First-principles data

Within r2SCAN meta-GGA, the (N_O + V_Al) complex in corundum (aluminum(III) oxide) (charge -1, C1 symmetry, atom: the defect's N, with 1 O and 2 Al as neighbours) is found to have a single-atom (Einstein) wavenumber (stiffest axis, with all other atoms held) of 716 cm-1, a single-atom (Einstein) wavenumber (middle axis, with all other atoms held) of 636 cm-1 and a single-atom (Einstein) wavenumber (softest axis, with all other atoms held) of 441 cm-1. Within rev-vdW-DF2, NO on ruthenium(0001) with a chd precoverage of 1.9 per nm² (1.59 nm² cell, chd: 1,3-cyclohexadiene) (remark: this method missed its lab check on clean surfaces) is found to have an adsorption energy (negative if bound) of -3.05 eV. The (C_N + Ti_Al) complex in aluminium nitride (AlN) (charge -1, spin 1/2, about Cs symmetry, nucleus: N with 3 Al at 1.85 to 1.86 Å and 1 Ti at 2.10 Å, 2.1 Å from the atom with the most spin) was studied in HSE06 hybrid DFT, where its net p spin on the atom (in its PAW sphere) equals 0.004 electrons. An N atom (in C8H20N3W; bonded to 2 H and W) of the adsorbed product of the step N-W(NtBu)2(NMe2)* + NH3 → N-W(NtBu)2(NH2)* + HNMe2 (earlier: W(NtBu)2(NMe2)2 binds at N-H and loses NMe2 as HNMe2) on β-Si3N4(0001) surface with 6.0 NH2 and 6.0 NH groups per nm² (coverage 0.67 × 10¹⁴ cm⁻²) was studied in r2SCAN+rVV10 (remark: the product may have lower forms), where its bond length N-H equals 1.01 Å, its bond length N-W equals 1.96 Å and its height above the adsorbate-free surface's top heavy atom equals 2.4 Å. N on B's site in h-BN in P63/mmc (net spin 1 μB at charge +1 and 0 μB at charge 0) was studied in r2SCAN meta-GGA (remark: from an extrapolated curve; such barriers missed their lab check, and real ones can be far lower), where its classical capture barrier from the configuration-coordinate curves (hole capture at charge 0) equals 0.09 eV. The (Al_Si + O_C) complex in 4H-carborundum (polytype 4H, defect charge +1, positions: Si (4-fold C coordination, 1.88-1.89 Å) and C (4-fold Si coordination, 1.88-1.90 Å)) was studied in r2SCAN meta-GGA (remark: such values missed their lab check), where its initial-state C 1s binding-energy shift from the perfect crystal (mean over 2 atoms 2.4 Å from the defect's centre) equals -0.18 eV, its initial-state C 1s binding-energy shift from the perfect crystal (one atom 2.5 Å from the defect's centre) equals -0.22 eV, its initial-state Si 2p binding-energy shift from the perfect crystal (mean over 3 atoms 2.5 Å from the defect's centre) equals 1.45 eV, its initial-state C 1s binding-energy shift from the perfect crystal (one atom 2.9 Å from the defect's centre) equals 0.65 eV, its initial-state C 1s binding-energy shift from the perfect crystal (mean over 2 atoms 3.2 Å from the defect's centre) equals 0.64 eV and its initial-state C 1s binding-energy shift from the perfect crystal (mean over 2 atoms 3.7 Å from the defect's centre) equals 0.65 eV. Within B3LYP-D4/C-PCM, the second transition state in the aqueous cleavage of the Si-B bond of SiH2(OH)-BH3⁻ (a cluster model of boron-doped silicon) by NH2O⁻ (3 further explicit waters, etchant at 1 mol/L, direct path with no adduct; at this point: Si-O forms and Si-B breaks) (remark: continuum solvation is poor at so high a charge) is found to have a Si-B distance (bond to the leaving group) of 2.512 Å, a magnitude of the imaginary frequency of 72 cm-1, a Si-O distance (forming bond) of 3.158 Å and an angle between the forming bond and the bond to the leaving group of 145 degrees. Dissolved Ir in TiN in Fm-3m (rich limits set by the pure elements or spontaneous vacancies, ignoring other compounds) was studied in optB86b-vdW on r2SCAN geometries (remark: not checked against measurements), where its equilibrium activation energy of diffusion as an interstitial, from its most stable site (Ti-rich) equals 6.46 eV and its equilibrium activation energy of diffusion as an interstitial, from its most stable site (N-rich) equals 8.13 eV. Within PBE0-D3(BJ)/SMD//B3LYP-D4, the aqueous-phase Si-C oxidation of Si(OH)F2-CH2SiH3 (cluster model of either SiC or SiCO) by H2SO5 (alternative pathway (not the lowest found), stepwise oxidation, +3 explicit H2O, 1 M etchant preassociated) (remark: this method missed its lab check) is found to have a Gibbs energy barrier at 25 °C (largest rise from the reactants or any minimum reached first) of 123.6 kJ/mol. Within r2SCAN meta-GGA, an O atom (bonded to 1 In and 2 Ga at 1.84 to 2.06 Å) in non-crystalline In–Ga–Zn oxide with [In]:[Ga]:[Zn] = 1:2:1 (defect-free quenched configuration #8) (remark: such values missed their lab check; a learned potential made the glass) is found to have a quadrupole coupling C_Q of ¹⁷O of 5.05 MHz and a field-gradient asymmetry η of 0.23. Within G0W0@ωB97X-D3(BJ)//ωB97X-D3(BJ), gaseous SiEt(OMe)3 (name: ethyltrimethoxysilane) is found to have a binding energy of occupied level 13 (counted from the highest, with levels of like energy grouped) of 16.5 eV and a binding energy of occupied level 14 (counted from the highest, with levels of like energy grouped) of 17.8 eV. Within optB88-vdW//rev-vdW-DF2, the reaction Ti(N(CH3)2)4* → Ti(CH3NCH2)(N(CH3)2)3* + H* on Si-terminated C54-TiSi2(111) precovered with 5.5 I per nm² (1.82 nm² cell) (remark: the same calculation in rev-vdW-DF2 missed its lab check on clean surfaces' barriers; the barrier may be too high, as the path starts above the reactants' lowest state; any barrier to entering the layer is left out) is found to have an energy of the transition state relative to the gas-phase reactant of -0.21 eV.